crystal & space group & case & method & remark & result \\
\hline
orthorhombic ordered W$_{0.5}$Mo$_{0.5}$Si$_2$ (110) & Cmme, no. 67 & d$_{slab}$ = 5.9 Å & WC & - & density of states within about 0.2 eV of the Fermi level 0.445 states/eV per atom \\
ZrRuP & Pnma & (010) surface, 5.8 Å film & r2SCAN & - & density of states within about 0.2 eV of the Fermi level 0.565 states/eV per atom \\
B1 aluminum arsenide (001) & - & d$_{slab}$ = 13.3 Å & PBE+D3(BJ) & - & density of states within about 0.2 eV of the Fermi level 0.418 states/eV per atom \\
TaMoCN & P-6m2 & (11-20) surface, 4.4 Å film & r2SCAN & - & density of states within about 0.2 eV of the Fermi level 0.619 states/eV per atom \\
rhombohedral Zr$_2$Hf$_2$CN$_3$ (11-20) & R3m, no. 160 & d$_{slab}$ = 8.1 Å & PBEsol & - & density of states within about 0.2 eV of the Fermi level 0.419 states/eV per atom \\
β-zirconium monosilicide (110) & Cmcm, no. 63 & d$_{slab}$ = 10.5 Å & PBEsol & - & density of states within about 0.2 eV of the Fermi level 0.708 states/eV per atom \\
orthorhombic GaPd$_2$Sb (100) & Pmn2$_1$, no. 31 & d$_{slab}$ = 3.7 Å & PBE & - & density of states within about 0.2 eV of the Fermi level 0.530 states/eV per atom \\
MnNbGe$_4$ & - & film, in (100) orientation,, film thickness ca. 8 Å, Miller indices {001} in the underlying tetragonal lattice, Pb substitution at the outermost Ge positions & WC & - & density of states within about 0.2 eV of the Fermi level 0.843 states/eV per atom; spin polarisation near the Fermi level -16.02 %; largest spin moment on one atom 2.528 μB \\
epsilon-Cu3Sn & Pmmn & (100) surface, 6.4 Å film & PBEsol & - & density of states within about 0.2 eV of the Fermi level 0.363 states/eV per atom \\
Ni3Al4 & C2/m & - & AM05 & - & density of states within about 0.2 eV of the Fermi level 0.495 states/eV per atom \\
hexagonal CoTiSi (10-10) & P-62m, no. 189 & d$_{slab}$ = 10.4 Å & PBE & - & density of states within about 0.2 eV of the Fermi level 1.040 states/eV per atom \\
TiNbC2 & R-3m & - & LDA & - & density of states within about 0.2 eV of the Fermi level 0.321 states/eV per atom; mean Fermi velocity 6.045 10⁵ m/s \\
FeCoNi & Imm2 & (010) surface, 7.0 Å film & LDA & doubtful & density of states within about 0.2 eV of the Fermi level 1.311 states/eV per atom \\
L10 PtPd & - & - & r2SCAN & - & density of states within about 0.2 eV of the Fermi level 1.793 states/eV per atom; mean Fermi velocity 3.345 10⁵ m/s \\
monoclinic PdPtGeSi (010) & P2$_1$/m, no. 11 & d$_{slab}$ = 7.2 Å & PBEsol & - & density of states within about 0.2 eV of the Fermi level 0.441 states/eV per atom \\
TiNbO4 & I-4m2 & (100) surface, 5.9 Å film & PBE & - & density of states within about 0.2 eV of the Fermi level 0.323 states/eV per atom; spin polarisation near the Fermi level 25.56 %; largest spin moment on one atom 0.318 μB \\